Compound & System & Method & Remark & Result \\
\hline
amorphous In-Ga-Zn oxide (In:Ga:Zn = 2:1:2) & O atom (bonded to 3 In; to 3 In and 1 Zn without the defect; 2.55 Å from the defect) at an O vacancy holding one H (charge -1; as H on metal; the missing O was bonded to 2 In and 2 Zn; nearest metals In at 2.2 Å, In at 2.2 Å, Zn at 2.5 Å, Zn at 2.9 Å and Zn at 3.0 Å) & LAK on r2SCAN geometries & such values missed their lab check; a learned potential made the glass; it may ionize in a larger cell; metals trap two of the electrons, and in HSE06 such forms are almost never as stable as charge +1; includes a lasting rearrangement of the glass & nuclear quadrupole coupling constant C_Q of ¹⁷O 3.54 MHz \\
the gas-phase reaction SnH3(NEt2) → SnH3(NHEt) + C2H4 & - & PBE0-D3(BJ) & - & magnitude of the imaginary frequency at the transition state 1090 cm⁻¹; dTS(C-H), breaking bond 1.694 Å; dTS(N-C), breaking bond 1.561 Å; d(N-H) of the forming bond in the transition state 1.150 Å \\
the gas-phase dissociative ionization e⁻ + AsCl2(SMe) → AsCl2⁺ + SMe + 2 e⁻ & - & CCSD(T)//ωB97X-D3(BJ) & not checked against measurements & thermochemical threshold Eth(0 K) 11.10 eV \\
rearranged bare β-Ga2O3(010) after hydrogen adsorption to a coverage of 10.2 nm⁻² & reaction H(g) → H(surface), cell area 1.37 nm² & RPBE//r2SCAN+rVV10 & not checked against measurements; a rebuilt layer, which a real surface needn't reach & mean energy change of the reaction on going from zero to this coverage -2.58 eV \\